Cl-for-Mo substitution at the coincidence interface of TiN(001) on tetragonal MoSi2(110), one solute atom per 1.06 nm², matched at 6:12 surface cells, rotated by 1.7°, TiN strained by 2.7% and -3.8% | r²SCAN (remark: this method missed its lab check; an idealized interface, with no sites tried inside the TiN; a lower, rearranged form on a fracture surface isn't counted) | change in ideal work of separation per segregant atom, Rice-Wang thermodynamic model, segregant on the TiN fracture surface (negative if embrittling): -2.88 eV | ΔW_sep (solute on the TiN fracture surface): -0.43 J m-2
the reaction RhCl3* → RhCl2* + Cl* on Al/Rh-terminated RhAl(110) precovered with 5.9 Cl per nm², 1.01 nm² cell | r2SCAN+rVV10//rev-vdW-DF2 (remark: the same calculation in rev-vdW-DF2 missed its lab check on clean surfaces' barriers; the saddle has no imaginary mode on a rigid slab) | transition-state destabilization relative to the clean surface, both energies referenced to the gas (positive = less stable): 1.57 eV
unsupported 8-cation-layer ZrO2 (011) slab cleaved from the monoclinic P21/c phase, with 1 × (3 O replaced by 2 N) on each face per 38 Å² cell | r2SCAN+rVV10 (remark: not checked against measurements) | (d_1,2 − d_bulk)/d_bulk for cation planes numbered from the surface (mean over both sides of the slab): -10.5 % | (d_2,3 − d_bulk)/d_bulk for cation planes numbered from the surface (mean over both sides of the slab): -0.5 % | (d_4,5 − d_bulk)/d_bulk for cation planes numbered from the surface (mean over both sides of the slab): 0.6 %
amorphous 1:1:2 indium-gallium-zinc oxide, In atom (bonded to 5 O; 2.69 Å from the defect) at interstitial H (charge +1; as a hydroxyl; nearest metals Ga at 2.5 Å, In at 2.6 Å, In at 2.7 Å, Ga at 2.9 Å and Zn at 3.0 Å) | LAK on r2SCAN geometries (remark: such values missed their lab check, which had only other elements; a learned potential made the glass) | quadrupole coupling constant C_Q of ¹¹⁵In: -243 MHz
post-reactive complex in the gas-phase reaction of HfH2Cl2 with H2 to give HfH3Cl and HCl, singlet | PW6B95-D3(BJ)//ωB97X-D3(BJ) (remark: not checked against measurements) | enthalpy relative to the separated reactants at 298 K: 182.7 kJ mol⁻¹
monoclinic HfO2 [#14], complex of S replacing O and Ba replacing Hf (S_O–Ba_Hf), in its lowest form at each charge | r²SCAN (remark: not checked against measurements) | lowest principal elastic dipole moment at charge +2 and EF = Ev (positive sign: defect expands the lattice): 18.9 eV | intermediate principal double-force moment of the defect (elastic dipole, positive = expansive), charge +2, Fermi level at the top of the valence band: 28.9 eV | largest principal elastic dipole component, q = +2, Fermi level referenced to and set at the VBM (positive sign for lattice dilation): 38.5 eV
the reaction Ti(CH3)2Cp2* → Ti(CH3)Cp2* + CH3* on Si-terminated C54-TiSi2(111) precovered with 8.8 Cl per nm², 1.82 nm² cell | harmonic transition-state theory on rev-vdW-DF2 (remark: this method missed its lab check on clean surfaces' barriers; the barrier may be far too high, as the path may not begin at the reactant's lowest pose; the surface itself rearranges; counts from the reactant's rearranged layer; the top may be too high, as its layer is in a higher form than the reactant's; may include a further rebuilding of the surface; any barrier to entering the layer is left out; no saddle, and the path may rise further; may be too fast, as any rise to the separated fragments isn't counted) | log10 of the reactive uptake coefficient at 300 °C, excluding site blocking by the layer: -4.8
amorphous 3:2:1 indium-gallium-zinc oxide, In atom (neighbours O at 2.14, 2.15, 2.17, 2.21 and 2.21 Å; H at 1.87 Å; nearest metal Ga at 3.08 Å; 1.87 Å from the defect) at an O vacancy holding one H (charge +1; as H on metal; the missing O was bonded to 2 In and 1 Ga; nearest metals In at 1.9 Å, In at 2.1 Å, Ga at 2.7 Å, Ga at 3.1 Å and Ga at 3.4 Å) | LAK on r2SCAN geometries (remark: such values missed their lab check, which had only other elements; a learned potential made the glass; the sign means little, as η is near 1) | quadrupole coupling constant C_Q of ¹¹⁵In: 120 MHz | EFG tensor asymmetry: 0.91